First-principles data

| compound | case | functional | remark | segregation energy from a substitutional site in bulk CoSi2 (negative if bound) (most stable site) [eV] |
|---|---|---|---|---|
| substitutional Ag on Co sites at the Σ11 (113)[1-10] symmetric tilt grain boundary of fluorite-type CoSi2 | one solute atom per 0.94 nm² | RPBE | not checked against measurements | -0.79 |